Computed values

Q: What does DFT (r2SCAN) give for Br trapped at a vacancy of Ni in cubic trinickel aluminide (Pm-3m) (8 Ni and 4 Al around the bromine atom) (remark: not checked against measurements; run without spin, though r2SCAN would give the crystal moments; the small cell strains the interstitial, raising its energy)?
A: The vacancy trapping energy of interstitial bromine neglecting zero-point energy (positive when trapping is favorable) is 4.62 eV and the ZPE-corrected binding energy of interstitial bromine to the vacancy (positive for attraction) is 4.65 eV.

Task: estimate the DFT (r2SCAN) result for Br trapped at a vacancy in Pt (Fm-3m) (Br next to 12 Pt) (remark: not checked against measurements; run without spin, though r2SCAN would give the crystal moments; the small cell strains the interstitial, raising its energy).
Answer: vacancy trapping energy of interstitial bromine neglecting zero-point energy (positive when trapping is favorable) 4.47 eV and ZPE-corrected binding energy of interstitial bromine to the vacancy (positive for attraction) 4.50 eV